Within rev-vdW-DF2//r2SCAN+rVV10, the reaction O-H* + ZrCl4 → O-ZrCl3* + HCl (first ligand exchange) on hydroxylated m-HfO2(-111), OH_t = 2.3 nm⁻² and OH_br = 2.3 nm⁻² (t = terminal, br = bridging) (1.31 nm² supercell) (remark: not checked against measurements) is found to have a ΔE_rxn from the separated reactants to the separated products of -1.41 eV, a pre-desorption reaction energy, from separated reactants to adsorbed products of -1.95 eV and a product desorption energy of 0.54 eV. An O atom (bonded to 4 In at 2.12 to 2.44 Å) in amorphous In-Ga-O with In:Ga = 3:1 (quenched structure 4, no defects) was studied in r2SCAN with semicore states (remark: such values missed their lab check; a learned potential made the glass), where its ¹⁷O QCC (C_Q) equals -1.99 MHz. Bi single atom + V_S(top) + V_S(bottom), nearest pair, in free-standing 1T-SnS2 monolayer was studied in r2SCAN+rVV10 (remark: this method missed its lab check), where its −ΔE_ads at the most stable site, relative to the free atom equals 1.95 eV, its transition-state energy for penetration relative to the free atom equals 0.12 eV, its most favorable site energy measured from bulk bismuth equals 0.60 eV, its saddle-point energy for Bi permeation through the sheet, relative to bulk Bi equals 2.66 eV, its energy at the global minimum site vs. adatom on the pristine sheet equals -1.21 eV and its ΔE_TS for passing through the sheet (ref. adatom on pristine sheet) equals 0.86 eV. Within CCSD(T)//ωB97X-D3(BJ), the reaction MoCl4(g) → MoCl3(g) + Cl(g) (remark: not checked against measurements) is found to have an energy required to break the bond at T = 0 K of 3.34 eV. Within ωB97M-V//r2SCAN+rVV10, tricarbonyl(trimethylenemethane)ruthenium adsorbed on a full inhibitor layer of acetic acid (bound by AcOH + OH* → C2H3O2* + H2O; 3.9 per nm²) on amorphous Ta2O5 with 4.7 OH/nm² (surface cell area 1.27 nm²) (remark: not checked against measurements; one patch of a glass that a learned potential made; the slab has a lower form) is found to have a molecular E_ads, negative for exothermic adsorption of -0.94 eV. gaseous CuH (name: copper monohydride) was studied in binary-encounter-Bethe (BEB) theory on Hartree-Fock orbitals with an ωB97M-V threshold (remark: not checked against measurements; Hartree-Fock's electronic state may differ from DFT's), where its total ionization cross section at an incident electron energy of 10 eV equals 0.0752 Å², its total ionization cross section at an incident electron energy of 12 eV equals 0.333 Å², its total ionization cross section at an incident electron energy of 15 eV equals 0.773 Å², its total ionization cross section at an incident electron energy of 20 eV equals 1.55 Å², its total ionization cross section at an incident electron energy of 30 eV equals 2.56 Å² and its total ionization cross section at an incident electron energy of 50 eV equals 3.44 Å². Within ωB97M-V//ωB97X-D3(BJ), gaseous Ga(NH2)2 (name: diamidogallium) is found to have an energy of the optimised cation relative to the vertically ionised molecule of -1.34 eV and an energy change on structural relaxation of the anion after vertical electron attachment of -0.42 eV. the gas-phase reaction CuCl(PEt3) → CuCl + PEt3 was studied in a collision-limit estimate on CCSD(T)//PBE0-D3(BJ) (remark: not checked against measurements), where its upper-limit estimate of log10(k_∞ / s⁻¹) at T = 200 °C equals -9.1, its upper-limit estimate of log10(k_∞ / s⁻¹) at T = 300 °C equals -4.4 and its upper-limit estimate of log10(k_∞ / s⁻¹) at T = 400 °C equals -1.0. Within B3LYP-D4/C-PCM, the third transition state in the aqueous cleavage of the Si-N bond of Si(NH2)F2-NH2 (a cluster model of silicon nitride) by acid hydrolysis with H3O⁺ (3 further explicit waters, etchant at 1 mol/L, associative path; at this point: H transfer) is found to have a r(Si–N_leaving) of 1.774 Å and an imaginary-mode frequency ν_i (magnitude) of 650 cm⁻¹. Within ωB97M-V//r2SCAN+rVV10, the reaction Hf* + 4 F* + 3 Sn(acac)2(g) → HfF(acac)3(g) + 3 SnF(acac)(g) at the added Hf atom (originally bonded to 6 F) on HfF4(100) carrying one additional HfF4 formula unit (1.52 nm² supercell) (remark: r2SCAN+rVV10 missed its lab check on which materials etch) is found to have an overall reaction energy, normalized per atom removed of 1.16 eV. The reaction Si-H* + Ru(tmm)(CO)3 → Si-Ru(CO)3(tmm·H)* (Ru(tmm)(CO)3 = tricarbonyl(trimethylenemethane)ruthenium) on SiO2(101) in the α-cristobalite phase functionalized with Si-H groups at 4.9 nm⁻² (surface cell area 1.63 nm²) was studied in ωB97M-V//r2SCAN+rVV10 (remark: not checked against measurements), where its reaction energy from the separated reactants to the adsorbed products equals -0.63 eV. A Si atom (bonded to 2 N at 1.65 to 1.77 Å and 2 Si at 2.38 to 2.40 Å; 1.6 Å from the defect's centre; 1.0 Å into the Si from the interface) at an N dangling bond (backed by two Si) (charge -1; 0.3 Å into the amorphous Si3N4 from the interface) in a stack of Si3N4 on Si(001) was studied in r2SCAN ΔSCF on HSE06 geometries (remark: atoms' shifts narrowly missed their lab check; one small model of the interface; the frozen core made Si's shifts 12% too large in test molecules), where its Si 2p binding energy shift with respect to the average in the interior of defect-free silicon equals 0.36 eV. Within PBE0-D3(BJ)//ωB97X-D3(BJ), the gas-phase ion-pair formation e⁻ + VI4 → VI3⁺ + I⁻ + e⁻ (remark: not checked against measurements) is found to have a thermochemical threshold E_th(0 K) of 7.26 eV. the gas-phase reaction BiPh3 → BiPh2 + Ph was studied in a collision-limit estimate on PBE0-D3(BJ) (remark: not checked against measurements), where its upper-limit estimate of log10(k_∞ / s⁻¹) at T = 200 °C equals -7.4, its upper-limit estimate of log10(k_∞ / s⁻¹) at T = 300 °C equals -2.5 and its upper-limit estimate of log10(k_∞ / s⁻¹) at T = 400 °C equals 0.9. Nb at the coincidence interface of Mo(110) with bcc Ta(110) (substituting on the most open Mo site, one solute atom per 0.63 nm², matched at 9:8 surface cells, rotated by 19.5°, Ta strained by 1.1% and 1.1%) was studied in r2SCAN meta-GGA (remark: not checked against measurements; an idealized interface, with no sites tried inside the Ta; an atom of the conductor has entered the other material), where its solute binding energy relative to a substitutional site in bulk Mo, negative if bound equals 0.59 eV. The reaction N-H* + HfCp(OMe)3 → N-Hf(C5H5)(OMe)2* + MeOH (HfCp(OMe)3 = (cyclopentadienyl)trimethoxohafnium) at a full inhibitor layer of acetic acid (bound by AcOH + NH2* → C2H3O2* + NH3; 4.3 per nm²) on a-Si3N4 with 4.3 NH2/nm² and 4.3 NH/nm² (1.16 nm² periodic slab, gas held at 10 Pa) was studied in transition-state theory on optB88-vdW//r2SCAN+rVV10 (remark: not checked against measurements; its edge-sharing tetrahedra may be unusually reactive; one patch of a glass that a learned potential made; the slab has a lower form; with estimated vibrations), where its lg(r_net / s⁻¹) per site, competing pathways excluded, T = 150 °C equals -13.3, its lg(r_net / s⁻¹) per site, competing pathways excluded, T = 250 °C equals -12.1 and its lg(r_net / s⁻¹) per site, competing pathways excluded, T = 350 °C equals -11.3.